formula & symmetry & case & theory & remark & result \\
\hline
SnGe & Imm2 & phosphorus-for-germanium substitution (site 3 of 5), 1 out of 15 & r²SCAN+rVV10 & - & DOS within ~0.4 eV of E$_F$ 0.132 states/eV per atom \\
In2Ga3AlSb6 & Pmm2 & Ge substituting for Sb (site 2 of 4), 1 in 12 & GGA-PBEsol & - & a 4.384 Å; unit cell dimension b 13.10 Å; unit-cell parameter c 6.274 Å; average bond length at the dopant site (4 nearest neighbors) 2.509 Å; change in cell volume per atom -2.186 % \\
MoSeTe & R3m & - & SevenNet-0+D3(BJ) (machine-learned potential) & - & elastic constant C$_{44}$ 10.87 GPa; VRH Poisson's ratio 0.340 \\
MoS$_2$ & - & neutral molybdenum antisite on the sulfur site in a sheet, 36-site supercell & GGA-PBE & doubtful & ionization energy 4.73 eV \\
RuGe$_2$ & Fm$\bar{3}$m & - & MACE-MPA-0 (machine-learned potential) & - & volume per atom 17.1 Å³ per atom \\
AgSi$_4$ & Fmmm & (100)-oriented surface, 9.8 Å thick & MACE-MPA-0 (machine-learned potential) & - & γ$_{surf}$ 0.32 J m-2 \\
quaternary Heusler MnCoNiSn & - & neutral tin antisite on the cobalt site, 32-atom supercell, referenced to the pure elements & GGA-PBE & - & defect formation energy 2.50 eV \\
Mo$_2$CoPtSi$_8$ & P2/m & - & LDA & - & volume per atom 14.6 Å³ per atom \\